[r²SCAN+U] trigonal Br₆Cs₂LiPu [#164]: site-projected magnetic moment of Pu = 4.79 Bohr magnetons
[r²SCAN+rVV10] monoclinic CH₈BeF₄LiNO [#14]: band gap pressure coefficient = 203 meV/GPa, calculated slope of Eg versus the natural logarithm of volume = -4.06 eV, calculated hydrostatic deformation potential of the lowest direct gap (dE/d ln V) = -4.62 eV, bulk modulus under hydrostatic loading = 20.0 GPa
[DFT (r2SCAN)] trigonal Al₂Y₃Zn [#164]: dNN(Y–Al) = 3.09 angstrom, dNN(Y–Zn) = 3.09 angstrom
[DFT (r2SCAN)] orthorhombic CoS₄Y₆ [#63]: total magnetic moment per atom = 0.1 Bohr magnetons per atom
[hybrid DFT (HSE06)] Ac2SbH3 [C2/m]: calculated smallest direct band-gap energy Eg,dir = 1.53 eV, bandgap calculated with spin–orbit coupling (SOC) = 1.30 eV, calculated direct band gap with SOC = 1.47 eV
[DFT (r2SCAN)] orthorhombic Al₄CaNi₂Sc [#38]: mean Bader atomic volume of calcium = 12.9 Å3, mean Bader atomic volume of scandium = 12.4 Å3, mean Bader atomic volume of nickel = 27.3 Å3, mean Bader atomic volume of aluminum = 13.9 Å3
[r²SCAN+rVV10] cubic HRb₃Te [#221]: shear modulus G = 11.7 GPa, Young's modulus of elasticity = 28.3 GPa, Poisson ratio (ν) = 0.21, density = 3.75 g/cm3, bulk modulus under hydrostatic loading = 16.0 GPa, universal anisotropy factor AU = 0.21
[r²SCAN+rVV10] monoclinic AuH₃I₃S [#7]: gold 5d occupation number per atom = 9.5, centre of gravity of the occupied Au 5d states with respect to the Fermi energy = -4.10 eV, hydrogen 1s occupation number per atom = 0.6, centre of gravity of the occupied H 1s states with respect to the Fermi energy = -7.69 eV, sulfur 3p occupation number per atom = 4.0, centre of gravity of the occupied S 3p states with respect to the Fermi energy = -6.80 eV
[DFT (r2SCAN)] orthorhombic Cu₅Pd₅Y₂ [#47]: NN Cu–Cu separation = 2.44 angstrom, dNN(Pd–Cu) = 2.52 angstrom, dNN(Y–Cu) = 2.95 angstrom
[DFT (r2SCAN)] hexagonal Co₅FeGe₃ [#193]: germanium 4p occupation number per atom = 3.1, centre of gravity of the occupied Ge 4p states with respect to the Fermi energy = -4.73 eV
[r²SCAN+U shifted to the HSE06 gap] rhombohedral Mn₃O₂₄P₆Sb₂V [#146]: calculated absorption threshold measured from the band-gap energy = 0.05 eV, optical absorption edge at 10 μm⁻¹ (direct transitions only) = 1.77 eV, α at 589 nm (direct transitions only) = 7.3 per μm, limiting efficiency of a 0.5-micrometre-thick solar cell based on the direct absorption spectrum = 23.3 %
[r²SCAN+U] rhombohedral yttrium chromite (YCrO₃) [#167]: electron band mass = 1.20 mₑ
[DFT (r2SCAN)] Ba3Ni2Zn [Pnma]: maximum ρλ over the transport axes = 69.1 ×10⁻¹⁶ Ω m²
[DFT (r2SCAN)] monoclinic IrNiRh [#12]: d(log moment)/d(log volume) = 9.65, bulk modulus under hydrostatic loading = 262 GPa
[DFT (r2SCAN)] FePd4Zn [P4/mmm]: iron 3d occupation number per atom = 6.4, centre of gravity of the occupied Fe 3d states with respect to the Fermi energy = -3.90 eV, palladium 4d occupation number per atom = 9.4, centre of gravity of the occupied Pd 4d states with respect to the Fermi energy = -2.82 eV, zinc 3d occupation number per atom = 10, centre of gravity of the occupied Zn 3d states with respect to the Fermi energy = -7.14 eV
[r²SCAN+rVV10] triclinic C₇H₁₄N₄O₅S [#1]: band gap pressure coefficient = -28.0 meV/GPa, calculated slope of Eg versus the natural logarithm of volume = 0.65 eV, calculated hydrostatic deformation potential of the lowest direct gap (dE/d ln V) = 0.51 eV, bulk modulus under hydrostatic loading = 23.2 GPa
[DFT (r2SCAN)] orthorhombic Ba₃FO₂ [#71]: unscreened intraband plasma energy = 3.94 eV, minimum unscreened plasma energy over polarizations = 3.86 eV, lowest volume plasmon energy Ep = 2.13 eV, optical transparency window width ΔE above the plasmon = 2.37 eV, quasi-static Q_LSPR (−ε1/ε2) at 633 nm = 2.4, solar absorptance αs (opaque) = 42 %
[hybrid DFT (HSE06)] trigonal Ga₃Ge₂O₁₄Pb₃Sb [#150]: calculated band-gap energy = 3.9 eV
[DFT (r2SCAN)] La2Rh5ZnB2 [P4/mbm]: L* value = 74, CIE 1976 a* coordinate = 2, b* coordinate in CIELAB colour space = 3, chroma in the CIE L*a*b* colour space = 4
[DFT (r2SCAN)] tetragonal BiPd₁₂Y₃ [#123]: Fermi-level density of states g(EF) in the presence of SOC = 0.32 per eV per atom
[DFT (r2SCAN)] tetragonal Co₄Ge₆Ti [#121]: volume-specific absorption cross-section σ_abs/V of a small sphere in H₂O (400–700 nm) = 10 μm²/μm³, volume-specific absorption cross-section σ_abs/V of a small sphere in H₂O (700–1350 nm) = 4.9 μm²/μm³
[r²SCAN+SOC] cubic BiNpO₆Tl₂ [#225]: spin splitting of the valence band = 0.00 meV, valence-band linear Rashba/Dresselhaus spin-splitting coefficient = 0.00 eV Å, spin-orbit-induced spin splitting in the conduction band = 0.00 meV, SOC-induced spin-splitting parameter α (conduction band) = 0.00 eV Å
[DFT (r2SCAN)] Cs4Zn2PbGe [Amm2]: mean Bader atomic volume of cesium = 43.3 Å3, mean Bader atomic volume of zinc = 30.9 Å3, mean Bader atomic volume of lead = 55.7 Å3, mean Bader atomic volume of germanium = 44.6 Å3
[r²SCAN shifted to the HSE06 gap] rhombohedral Cr₈CuFe₂NiS₁₆ [#160]: index of refraction at 589 nm for light polarized perpendicular to the c-axis = 2.56, nc(589 nm) = 2.73